DFT results

| formula | space group | theory | result |
|---|---|---|---|
| orthorhombic GeRuO4 | Cmmm | HSE06 hybrid DFT | theoretical Eg^dir 1.93 eV |
| orthorhombic Ca5PtAu2 | Pbam | r2SCAN meta-GGA | mass density 5.99 g/cm³; energy above the lowest-energy combination of other phases 23 meV/atom; atomization energy per atom 3.62 eV per atom; electronic DOS g(EF) 0.51 per eV per atom |